Simulation summary

At the PBEsol on HSE06 geometries level, a substitutional zirconium impurity at the hafnium site in ferroelectric orthorhombic HfO2 (charge -1, spin 1/2, about C1 symmetry, nucleus: Hf with 7 O at 2.06 to 2.22 Å, 3.51 Å from the atom with the most spin) (remark: hardly checked against measurements for such a metal; the electron may be partly the host's own; the isotropic part lacks core polarization) shows a ¹⁷⁷Hf isotropic hyperfine parameter a_iso of 27.2 MHz and a dipolar ¹⁷⁷Hf hyperfine coupling constant T (A∥ = a_iso + 2T) of -0.96 MHz.